Simulation summary

r²SCAN+rVV10 predicts that a Pca2_1 HfO2 (100) slab in vacuum (6 cation layers) (polar axis c, 1×2 cell, bare, doped with 1 La for Hf and 1 interstitial H per 51 Å² cell, dopants in the outermost cation layer) (remark: not checked against measurements; the doped film is only metastable; the k-mesh can miss a band edge) has an ionisation energy (face near the dopants) of 6.55 eV, an ionisation energy (far face) of 7.67 eV, an electron affinity (face near the dopants) of 2.26 eV, an electron affinity (far face) of 3.38 eV and a calculated band gap (counting any surface states) of 4.30 eV.